DFT results

| Formula | Case | Functional | Remark | Result |
|---|---|---|---|---|
| an N dangling bond (backed by two Si and one Al) near the interface of Si3N4 on the polar faces of Al0.25Ga0.75N | 1.1 Å into the amorphous Si3N4 from interface 1, the metal face, (0001), of Al0.25Ga0.75N against Si3N4 | HISS | one site in one model; the carrier is trapped on other atoms nearby; the same calculation in HSE06 missed its lab check | trap energy ET − EV for the 0/-1 transition, with respect to the Al0.25Ga0.75N valence band 1.54 eV |
| an O vacancy near the interface of Al2O3 on Al0.25Ga0.75N(0001) | 1.7 Å into the amorphous Al2O3 from interface 2, the N face, (000-1), of Al0.25Ga0.75N against Al2O3, at a site bonded to 3 Al | DFT-r2SCAN | one site in one model; a metastable level in HSE06; a lower structure may be missing; the same calculation in HSE06 missed its lab check | trap energy ET − EV for the +2/+1 transition, with respect to the Al0.25Ga0.75N valence band 2.35 eV |